{"compound": "RhCl on Al/Rh-terminated RhAl(110) with 4.9 preadsorbed I atoms/nm²", "system": "1.01 nm² surface supercell", "method": "optB88-vdW//rev-vdW-DF2", "remark": "the same calculation in rev-vdW-DF2 missed its lab check on clean surfaces", "energy of formation from Rh(s), HCl(g) and H2(g) [eV]": -0.54, "change in adsorption energy relative to the clean surface (positive = weaker binding) [eV]": -0.26}
{"compound": "O-vacancy defect near the interface of an amorphous ZrO2 film on amorphous SiO2", "system": "layer: amorphous ZrO2, distance from interface 2: 0.6 Å, bonded atoms: 1 Si + 2 Zr, Fermi level: VBM of a-ZrO2, reference: O2 molecules", "method": "HISS", "remark": "one site in one model; the defect moves or rebonds away from this site; a lower structure may be missing; not checked against measurements", "defect formation energy in charge state +2 [eV]": -3.46}
{"compound": "Si on Hf's site near the interface of HfO2 on Si(001)", "system": "6.2 Å into the amorphous HfO2 from interface 2, the lower (001) face of Si against HfO2, at a site bonded to 6 O, Fermi level at the VBM of Si, against Si and hcp Hf", "method": "r²SCAN", "remark": "one site in one model; includes a wider rearrangement of the stack; not converged with the cell's size; not checked against measurements", "defect formation energy in charge state 0 [eV]": 2.77}
{"compound": "interstitial H near the interface of GeO2 on Ge(001)", "system": "0.1 Å into the Ge from interface 2, bonded to 1 O at charge +1, bonded to 1 O at charge -1, Fermi level at the VBM of Ge, against H2 molecules", "method": "HSE", "remark": "one site in one model; the H stays a proton, with its electrons on the stack's own atoms; not checked against measurements", "defect formation energy in charge state 0 [eV]": 0.85, "defect formation energy in charge state -1 [eV]": 1.00}
{"compound": "CHC(CH)O adsorbed on the Al/Ru-terminated RuAl(110) surface", "method": "rev-vdW-DF2", "remark": "this method missed its lab check", "E_form (ref. CH4(g), H2O(g), H2(g)) [eV]": 3.62}
{"compound": "C interstitial near the nitrided SiO2/4H-SiC interface on the polar (0001) and (000-1) faces", "system": "0.6 Å into the amorphous SiO2 from interface 2, the C face, (000-1), of 4H-SiC against nitrided SiO2, bonded to 1 C + 3 Si at charge +2, bonded to 1 C + 2 Si at charge -4, Fermi level at the VBM of 4H-SiC, against graphite", "method": "HISS", "remark": "one site in one model; its depth differs with its charge; not checked against measurements", "defect formation energy in charge state +2 [eV]": 1.24, "defect formation energy in charge state +1 [eV]": 1.81}
{"compound": "N vacancy near the interface of SiO2 on the polar faces of Al0.25Ga0.75N", "system": "3.9 Å into the Al0.25Ga0.75N from interface 1, the metal face, (0001), of Al0.25Ga0.75N against SiO2, at a site bonded to 2 Al + 2 Ga, Fermi level at the VBM of Al0.25Ga0.75N, against N2 molecules", "method": "HISS", "remark": "one site in one model; not checked against measurements", "defect formation energy in charge state -1 [eV]": 9.14}
{"compound": "Al(CH3)2Cp adsorbed on Al-terminated D023-ZrAl3(110)", "method": "RPBE//rev-vdW-DF2", "remark": "the same calculation in rev-vdW-DF2 missed its lab check; some starts fell apart, so it may be short-lived", "formation energy (against Al(CH3)2Cp(g)) [eV]": -0.12, "energy of formation from Al(s), CH4(g) and H2(g) [eV]": 7.69}
{"compound": "O_i close to the Si(111)–SiO2 boundary", "system": "d = 6.2 Å from interface 1 into the a-SiO2, q = 0: bonded to 2 Si, q = -2: bonded to 2 Si, Fermi level at the valence-band maximum of Si, relative to O2 molecules", "method": "r²SCAN", "remark": "one site in one model; the defect moves or rebonds away from this site; not checked against measurements", "defect formation energy in charge state 0 [eV]": 1.56}
{"compound": "HfH(NH)Cl adsorbed on the Hf/N-terminated HfN(100) surface", "method": "rev-vdW-DF2", "remark": "this method missed its lab check", "ΔE_form (ref. Hf(s), HCl(g), NH3(g), H2(g)) [eV]": -4.16}
{"compound": "adsorbed CH3C(CH)N on θ-CuAl2(101) with mixed Al/Cu termination", "method": "r2SCAN+rVV10//rev-vdW-DF2", "remark": "the same calculation in rev-vdW-DF2 missed its lab check; the surface itself rearranges", "E_form (ref. CH4(g), NH3(g), H2(g)) [eV]": 2.95}
{"compound": "SiH3SiH2* on Si-terminated Mo3Si(110) precovered with 14.8 Si*/nm²", "system": "1.35 nm² surface supercell", "method": "RPBE//rev-vdW-DF2", "remark": "the same calculation in rev-vdW-DF2 missed its lab check on clean surfaces; the layer has a lower arrangement that the search missed", "formation energy ΔE_f with respect to gaseous SiH4 and H2 [eV]": 0.13}
{"compound": "CCHCHC(O)CCHCHC adsorbed on the Pt(111) surface", "method": "RPBE//rev-vdW-DF2", "remark": "the same calculation in rev-vdW-DF2 missed its lab check", "E_form (ref. CH4(g), H2O(g), H2(g)) [eV]": 12.71}
{"compound": "interstitial oxygen in amorphous indium gallium zinc oxide (In:Ga:Zn = 2:1:3)", "system": "at a site where it rests at charge 0 as a peroxide ion, with O bonded to Zn at 2.01 Å, Ga at 2.13 Å, Zn at 2.39 Å, and O bonded to Zn at 1.98 Å, Zn at 2.09 Å, In at 2.50 Å, Fermi level at the conduction band minimum, against ½O2", "method": "DD-PBE0", "remark": "a learned potential made the glass; not checked against measurements, and a related check on crystals missed; one site in one model; includes a lasting rearrangement of the glass", "formation energy in charge state -2 [eV]": -0.90}
{"compound": "CH2C(C)CH adsorbed on Al/Cu-terminated η2-CuAl(001) (axes b < c < a)", "method": "rev-vdW-DF2", "remark": "this method missed its lab check", "formation energy ΔE_f with respect to gaseous CH4 and H2 [eV]": 5.63}
{"compound": "CHCHCCH(O)CH2CH2CC adsorbed on the Rh(100) surface", "method": "RPBE//rev-vdW-DF2", "remark": "the same calculation in rev-vdW-DF2 missed its lab check", "E_form (ref. CH4(g), H2O(g), H2(g)) [eV]": 10.07}